First-principles data

Crystal, Method, Neel temperature [K], Mean field temperature [K], Curie Weiss temperature [K], Magnon bandwidth [meV], Fastest magnon speed [km/s], measured
tetragonal potassium trifluorochromate(II), r2SCAN+U, 95, 158, 125, 39, 3.0, "Néel temperature = 46 K (magnetic susceptibility), Curie-Weiss temperature = 5 K (tetragonally distorted perovskite)"